| formula | symmetry | case | theory | remark | result |
|---|---|---|---|---|---|
| ZnSeO4 | P2/c | (001) surface, 4.8 Å slab | DFT (PBE) | doubtful: the cells may differ in a second way, such as a distortion that only some of them made, so their differences needn't come from the stated change | electron affinity 5.3 eV |
| Pb2MgSeTe2 | I4mm | (110) surface, 12.6 Å slab | DFT (PBE) | - | γ_surf 0.1 J m-2 |